[scalar-relativistic r²SCAN] an isolated pair of neutral Li and Au atoms, lowest electronic state found, head-on collision, by centre-of-mass energy (remark: not checked against measurements): r_min(E = 1000 eV) = 0.3582 Å, r_min(E = 3000 eV) = 0.2239 Å
[rev-vdW-DF2 + harmonic transition-state theory] inward migration of atomic oxygen at the (111) surface of rhodium, oxygen at 1.8 atoms per nm², moving from its lowest energy minimum at depths up to 2.15 Å to its lowest at depths of 2.15 to 4.3 Å: rate constant at 200 °C expressed as log₁₀(k/s⁻¹) = -10.9, rate constant at 300 °C expressed as log₁₀(k/s⁻¹) = -6.7, rate constant at 400 °C expressed as log₁₀(k/s⁻¹) = -3.7
[PBE0-D3(BJ)//ωB97X-D3(BJ)] the gas-phase dissociative electron attachment e⁻ + CFClBr2 → CFBr2⁻ + Cl (remark: not checked against measurements): reaction threshold energy from thermochemistry at 0 K = 0.92 eV
[ωB97M(2)//PBE0-D3(BJ)] the gas-phase reaction GaH2(NEtMe) → GaH2 + NEtMe (remark: not checked against measurements): DH_298 (bond dissociation enthalpy) = 345.4 kJ/mol
[CCSD(T)//ωB97X-D3(BJ)] the gas-phase dissociative ionization e⁻ + InMe(NEtMe) → InMe + NEtMe⁺ (rearranged) + 2 e⁻ (remark: not checked against measurements): reaction threshold energy from thermochemistry at 0 K = 6.31 eV
[RPBE//rev-vdW-DF2] OH adsorbed on Mo(110) precovered with 10.7 F per nm², 1.12 nm² cell (remark: the same calculation in rev-vdW-DF2 missed its lab check on clean surfaces; the layer has a lower arrangement that the search missed): ΔE_form (ref. H2O(g) and H2(g)) = -0.78 eV, adsorption energy relative to that on the clean surface (positive = destabilized) = 0.10 eV
[PBEsol on HSE06 geometries] Si2N2O (space group Cmc21), N on O's site next to interstitial H, charge -1, spin 1/2, about Cs symmetry, nucleus: Si with 1 O at 1.63 Å and 3 N at 1.71 to 1.73 Å, 3.02 Å from the atom with the most spin, mean of 2 alike (remark: this charge is never the stable one; the isotropic part lacks core polarization): ²⁹Si isotropic hyperfine coupling constant = -60.2 MHz, silicon-29 dipolar hyperfine coupling constant (A∥ − A_iso)/2 = -2.23 MHz
[PBEsol + Boltzmann transport with a constant relaxation time] Ca5Si3 (space group I4/mcm, No. 140), after r2SCAN structural relaxation (remark: the same calculation in r2SCAN missed its lab check on Hall coefficients for a constant mean free path; the structure isn't fully relaxed; the mean Hall coefficient's sign depends on the scattering that is assumed): low-field Hall coefficient R0 for H ∥ a at T = 295 K = -54.3 ×10⁻¹⁰ m³/C, low-field ordinary Hall coeff. (295 K, B ∥ c, n-type negative) = -107 ×10⁻¹⁰ m³/C, directional mean of the ordinary Hall coefficient for ωcτ ≪ 1 at 295 K (RH < 0 for electrons) = -71.9 ×10⁻¹⁰ m³/C
[r²SCAN] isolated Sn atom dissolved in sp²-bonded a-BN, total cell charge 0, mean over cells of the lowest-energy site (remark: not checked against measurements; the glass is a bond-switching model; the guest binds to a flaw of the glass in some cells; an electronic state is unsure; the glass settled further in some cells): heat of solution relative to bulk Sn = 0.86 eV, solution energy relative to a free Sn atom = -2.27 eV
[PBE0-D3(BJ)] gas-phase reaction BiEt3 + NH3 → BiEt2(NH2) + C2H6 (remark: not checked against measurements; the barrier from the reactants' complex may be much higher): single-step enthalpy of the transition state relative to separated reactants at 298 K = 170.4 kJ/mol, Eyring activation entropy of one step at 298 K and 1 bar, with separated reactants as reference = -144 J/(mol K)
[ωB97M-V//ωB97X-D3(BJ)] gas-phase dissociation AlMeI⁺ → AlI⁺ + CH3 (remark: not checked against measurements): dissociation energy at 0 K = 3.57 eV
[r²SCAN on r²SCAN+rVV10 geometries] clean TiN(100) surface, Hf atom (in Cl3Hf; bonded to 3 Cl, and to N of the surface) of the adsorbed product of the step HfCl4 → HfCl3* + Cl*, θ = 0.86 nm⁻² (remark: the program warned about the relaxation's electronic state; the product may have lower forms): Hf Bader charge (ground state) = 2.03 e, net Bader charge of the core-ionized hafnium atom, core-hole charge included = 1.69 e, ΔN_Bader of the adsorbate (core-hole state minus ground state, overestimates charge transfer) = 1.21
[r²SCAN ΔSCF] amorphous oxide with a metal composition of In:Ga:Zn = 1:3:2, Ga atom (neighbours O at 1.85, 1.89, 1.97 and 2.20 Å; H at 1.71 Å; nearest metal Ga at 2.82 Å; 1.71 Å from the defect) at an O vacancy holding one H (charge +1; as H on metal; the missing O was bonded to 1 In, 1 Ga and 1 Zn; nearest metals Zn at 1.7 Å, Ga at 2.0 Å, In at 2.6 Å, Ga at 3.1 Å and Ga at 3.2 Å) (remark: not checked against measurements; a learned potential made the glass; without the cell's charged background, about 0.2 eV higher per unit of positive charge): ΔBE(Ga 2p) relative to the Ga mean in the defect-free film = 0.41 eV
[r²SCAN ΔSCF on r²SCAN+rVV10 geometries] clean CoSi2(111) with the surface stacking sequence Si/Co/Si, surface Co atom (bonded to 6 Si, and to C and Al of the adsorbate; level with the adsorbate-free surface's top heavy atom) beside intact adsorbed AlEt3, θ = 0.91 nm⁻² (remark: its lab check passed, but had no case like this; its calibration, in a metal, may not carry over; at best metastable, as a reacted form is lower): binding energy of the Co 2p3/2 photoemission line (zero at the Fermi level, calibrated using one measured line) = 778.46 eV
[ωB97M-V/SMD//B3LYP-D4 with no outer waters] aqueous [SnCl(OH)3(H2O)2], distorted octahedral, singlet: E(HOMO) = -10.717 eV, energy of the lowest unoccupied molecular orbital (which may be diffuse) = 0.124 eV, continuum solvation energy = -152.3 kJ/mol, dipole moment μ = 9.71 D
[r²SCAN] amorphous In-Ga oxide (In:Ga = 3:1), In atom (bonded to 5 O; to 6 O without the defect; 3.88 Å from the defect) at an O vacancy holding two H (charge 0; as two H on metals; the missing O was bonded to 1 In and 2 Ga; nearest metals Ga at 1.8 Å, In at 2.2 Å, Ga at 2.5 Å, Ga at 2.9 Å and Ga at 3.5 Å) (remark: not checked against measurements; a learned potential made the glass; with the core hole its sign may differ): ΔEB(In 1s, initial state) with respect to the pristine-film In average = -0.11 eV, In 1s binding energy shift in the initial-state approximation, relative to the same atom without the defect = 0.13 eV
[r²SCAN] amorphous InGaZnO4 of low density (5.53 g/cm³), O atom (bonded to 3 In and 1 Zn; 3.11 Å from the defect) at interstitial H (charge -1; as a hydroxyl; nearest metals In at 2.5 Å, In at 2.7 Å, Ga at 2.9 Å, In at 3.0 Å and Ga at 3.0 Å) (remark: not checked against measurements; a learned potential made the glass; it may ionize in a larger cell; metals trap two of the electrons, and in HSE06 such forms are almost never as stable as charge +1; without the cell's charged background, about 0.2 eV higher per unit of positive charge; with the core hole its sign may differ): ΔEB(O 1s, initial state) with respect to the pristine-film O average = 0.11 eV, O 1s binding energy shift in the initial-state approximation, relative to the same atom without the defect = -0.36 eV
[HSE06] monoclinic HfO2 (space group P21/c), C on Hf's site (remark: this charge state isn't settled): d_min(C–O), q = +3 = 1.27 Å, C displacement from the ideal lattice site, charge state +3 = 1.35 Å, d_min(C–O), q = +2 = 1.27 Å, C displacement from the ideal lattice site, charge state +2 = 1.32 Å, d_min(C–O), q = +1 = 1.27 Å, C displacement from the ideal lattice site, charge state +1 = 1.30 Å
[PBE0-D3(BJ)/SMD//B3LYP-D4 with 12 explicit outer waters] stepwise complex formation [PtCl3(H2O)]⁻ + Cl⁻ ⇌ [PtCl4]²⁻ + H2O in water (remark: the same calculation in ωB97M-V/SMD missed its lab check; the method's mean absolute error on like measurements is 2.2 log units): log₁₀ K_bind (25 °C) = -0.1
[one-shot HSE06 on r²SCAN+rVV10 orbitals and geometries] a free-standing (100) film of 6 cation layers cut from antipolar orthorhombic (Pbca) ZrO2, indexed on a 10.1 × 5.3 × 5.1 Å cell, with 4 H2O taken up on each face per 27 Å² cell (remark: this method missed its lab check; some molecules are loosely bound and turn easily; sensitive to the arrangement of H; the k-mesh can miss a band edge): bulk-referenced ionization potential (average of the two surfaces) = 8.70 eV
[r²SCAN+rVV10] the 180° domain wall on (10-10) in wurtzite Al0.167Sc0.417Ga0.417N, the zigzag inversion boundary IDB*, one random arrangement of 216 sites: a-axis lattice parameter (single domain) = 3.330 Å, c (single domain) = 5.107 Å
[HSE06 (relaxed in HSE06)] fluorine substituting for oxygen in amorphous indium gallium zinc oxide (In:Ga:Zn = 2:1:3), at the oxygen site bound to zinc at 1.88 and 1.92 Å and to indium at 2.04 Å before defect formation (remark: a learned potential made the glass; not checked against measurements; one site in one model): O vacancy filling energy relative to ½F2 (q = 0 empty, q = +1 filled, EF at the CBM, negative if exothermic) = -4.12 eV, O vacancy filling energy relative to ½F2 (q = +2 empty, q = +1 filled, EF at the CBM, negative if exothermic) = -4.41 eV
[harmonic transition-state theory on r²SCAN+rVV10//rev-vdW-DF2] reaction RuCp2* + O* → Ru(Cp)* + cyclo[CH(O)CHCHCHCH]* on Ru(10-15) (remark: the same calculation in rev-vdW-DF2 missed its lab check on barriers; only an estimate, as no saddle converged): log10 of the forward rate coefficient in s⁻¹ per surface site at 200 °C, for unit coverages of the reactants = -11.7, log10 of the forward rate coefficient in s⁻¹ per surface site at 300 °C, for unit coverages of the reactants = -7.6, log10 of the forward rate coefficient in s⁻¹ per surface site at 400 °C, for unit coverages of the reactants = -4.7, base-10 logarithm of the per-site reverse rate constant in s⁻¹ at 300 °C and unit coverages = -8.4
[ωB97M-V//ωB97X-D3(BJ)] the gas-phase dissociation ZnEt2(NHMe2) → ZnEt(NHMe2) + C2H5 (remark: not checked against measurements): bond dissociation energy D_0 = 2.93 eV